According to DFT (PBEsol), the (110) surface of Co3Al (Fm-3m) (5.9 Å film) has an E$_{surf}$ of 2.39 J/m2.
At the DFT (r2SCAN) level, Co$_3$Si(100) surface (I4/mmm, no. 139) (d$_{slab}$ = 3.5 Å) shows a total magnetic moment per atom of 1.22 Bohr magnetons per atom.
At the r²SCAN-L level, a neutral phosphorus vacancy defect ($\mathrm{Vac_{P}}$) in Ga$_4$PAs$_2$Sb (Amm2, no. 38) (32-atom simulation cell, with respect to the elemental phases) (remark: doubtful: it includes the strain energy of another functional's geometry) shows an E$_f$ of 3.44 eV.
At the DFT (r2SCAN) level, V2FeNiSn2 (I-42d) shows a calculated bandgap energy of 0.50 eV.
At the HSE12s level, RhBi$_4$(110) surface (P4/nbm, no. 125) (d$_{slab}$ = 13.3 Å) (remark: doubtful) shows a DOS near E$_F$ (about ±0.2 eV) of 0.408 states/eV per atom.
At the DFT (r2SCAN) level, ZrInN2 (P4/nmm) shows a DOS near E$_F$ (about ±0.4 eV) of 0.169 states/eV per atom.
According to r²SCAN+SOC, a neutral palladium vacancy defect ($\mathrm{Vac_{Pd}}$) (site 1 of 5) in Pd$_{12}$Sn$_3$Bi (P4/mmm, no. 123) (32-atom simulation cell) has a DOS near E$_F$ (about ±0.4 eV) of 0.318 states/eV per atom.
At the DFT (r2SCAN) level, Cs3RbCd2Sn2Te8 (P222) shows a reciprocal of the direction-averaged inverse hole effective mass of 0.621 m₀ and an enthalpy of mixing ΔH$_{mix}$ from the I$\bar{4}$2m end members Rb$_2$CdSnTe$_4$ and Cs$_2$CdSnTe$_4$ of 1.912 meV per atom.
According to hybrid DFT (HSE06), the (11-20) surface of KCuTe (P-6m2) (6.6 Å film) has an E$_{surf}$ of 0.32 J/m2.
At the rVV10 level, a 2D sheet of WSSe (Pm, no. 6) (layer count 4) shows a conduction-band effective mass of 0.52 m₀.
According to hybrid DFT (HSE06), TiV$_6$Mo$_5$(010) surface (Cmmm, no. 65) (d$_{slab}$ = 19.4 Å) has a calculated bandgap energy of 0.00 eV.
At the HISS level, tribarium silicate (Ba$_3$SiO$_5$) (I4/mcm, no. 140) shows a calculated maximum gap around the Fermi energy of 5.642 eV and a calculated E$_{LUMO}$ − E$_{HOMO}$ of 5.642 eV.
According to DFT (r2SCAN), a 2D sheet of WMo$_4$S$_4$Se$_6$ (remark: doubtful) has an EA of 4.25 eV.
At the r²SCAN+rVV10 level, a 2D sheet of SnGeS$_2$Se$_2$ (P2$_1$/m, no. 11) (1-layer slab) (remark: doubtful) shows an EA of 5.77 eV.
According to r²SCAN+SOC, Sr$_2$CdSb$_2$(100) surface (Cmc2$_1$, no. 36) (d$_{slab}$ = 7.1 Å) (remark: doubtful: it includes the strain energy of another functional's geometry) has an E$_{surf}$ of 0.78 J/m2.
According to DFT (r2SCAN), a neutral lithium vacancy defect ($\mathrm{Vac_{Li}}$) in LiAgCl$_2$ (I$\bar{4}$2d, no. 122) (32-atom simulation cell, with respect to the elemental phases) has an E$_f$ of 4.35 eV.